{"compound": "La2TiIr4Ge3", "space_group": "P-4m2, no. 115", "system": "neutral Ir_i, 30-atom host supercell", "method": "DFT-PBEsol", "DOS within ~0.4 eV of EF [states/eV per atom]": 0.551}
{"compound": "WMo3Se6Te2", "space_group": "Pm, no. 6", "system": "Sb_Te (next to 2 Mo and 1 W), 1 in every 4 substituted", "method": "PBEsol+DMFT", "maximum dynamically screened moment of a d shell in the paramagnetic state [μ_B]": 0.130, "largest unscreened (instantaneous) d-shell local moment [μ_B]": 1.769}
{"compound": "BaNiO3", "space_group": "P6_3mc, no. 186", "system": "Cr_Ni, 1 in every 6 substituted", "method": "GW (G0W0 from r2SCAN)", "theoretical highest occupied to lowest unoccupied eigenvalue gap [eV]": 1.708}
{"compound": "Mo4S3Se2Te3", "space_group": "Pm, no. 6", "system": "neutral S_Te (site 3 of 3), 24-atom host supercell", "method": "DFT-HSE06", "theoretical maximum gap around the Fermi energy [eV]": 1.172, "theoretical highest occupied to lowest unoccupied eigenvalue gap [eV]": 1.172}
{"compound": "PtPd8Sn2", "system": "film, in (001) orientation,, ≈12-Å-thick layer with the outermost Pd substituted by Au, indices in the ordered crystal's lattice basis", "method": "DFT-HSE06", "remark": "doubtful", "DOS within ~0.2 eV of EF [states/eV per atom]": 0.434}
{"compound": "CaBiSbO4", "space_group": "C2/m, no. 12", "method": "DFT-HSE06", "theoretical VBM–CBM gap [eV]": 3.01}
{"compound": "NbCo3", "system": "film, in (0001) orientation,, ~14 Å thick, outermost Co replaced by Rh", "method": "DFT-HSE06", "DOS within ~0.2 eV of EF [states/eV per atom]": 0.533}
{"compound": "Pt4AgZn5", "space_group": "P4/mmm, no. 123", "method": "DFT-PBEsol", "atomic volume [Å^3/atom]": 14.2}